Computed values

Compound  System  Theory  Remark  +1/0 trap level above the valence band edge of amorphous InGaZnO4 [eV]
O vacancy near the amorphous SiO2/amorphous InGaZnO4 interface  1.6 Å into the amorphous SiO2 from interface 1  HISS  one site in one model; a metastable level in HSE06; a nearby site is lower; a lower state of another sort isn't counted; the same calculation in HSE06 missed its lab check  1.82